Simulation summary

Crystal	Space group	Functional	Result
Y4InGa	P21/m	r²SCAN	EFG Vzz (In) -7.35 ×10²¹ V/m²; quadrupole asymmetry parameter for indium 0.57; magnitude of the In quadrupole coupling constant 137 MHz; highest zero-field quadrupole resonance frequency of the In nuclei 22.3 MHz; EFG Vzz (Ga) 5.28 ×10²¹ V/m²; quadrupole asymmetry parameter for gallium 0.98
monoclinic Sr4PtIn	C2/c, monoclinic	r²SCAN	EFG Vzz (Pt) 12.9 ×10²¹ V/m²; quadrupole asymmetry parameter for platinum 0.61